{"formula": "In2AlP2As", "sg": "P3m1, no. 156", "xc": "PW91", "m_e* [m₀]": 0.05}
{"formula": "MgHgSnGeO6", "sg": "R3, no. 146", "xc": "LDA", "m_e* [m₀]": 0.20}
{"formula": "PbTiO2S", "sg": "P4/mmm, no. 123", "xc": "GGA-PBE", "remark": "doubtful: the gap is so narrow that the bands may be inverted", "m_e* [m₀]": 0.60}
{"formula": "MgZnSe2", "sg": "P-4m2, no. 115", "case": "+1% (100) biaxial strain, out-of-plane dimension fixed", "xc": "GGA-PBEsol", "m_e* [m₀]": 0.13}
{"formula": "GeSiO4", "sg": "I-4m2, no. 119", "xc": "r²SCAN", "m_e* [m₀]": 0.39}
{"formula": "HfSiC2", "sg": "P63mc", "xc": "GGA-PBEsol", "m_e* [m₀]": 0.31}
{"formula": "CaSrTi2O6", "sg": "P4/mmm", "case": "on the lattice of CaSrHf2O6", "xc": "GGA-PBE", "m_e* [m₀]": 0.63}
{"formula": "Ba2PbTiO6", "sg": "Pmm2", "case": "-1.2% uniaxial strain along [100]", "xc": "GGA-PBEsol", "m_e* [m₀]": 0.29}
{"formula": "Ga2TiO5", "sg": "C2/c", "case": "+0.8% uniaxial strain along [010]", "xc": "GGA-PBE", "m_e* [m₀]": 1.26}
{"formula": "BaSrOS", "sg": "R3m, no. 160", "xc": "GGA-PBE", "m_e* [m₀]": 0.48}
{"formula": "W2Se3S", "case": "free-standing 2D crystal, under an in-plane biaxial strain of +4.8%", "xc": "GGA-PBEsol", "m_e* [m₀]": 0.29}
{"formula": "Al5P3As2", "sg": "R3m, no. 160", "xc": "GGA-PBEsol", "m_e* [m₀]": 0.32}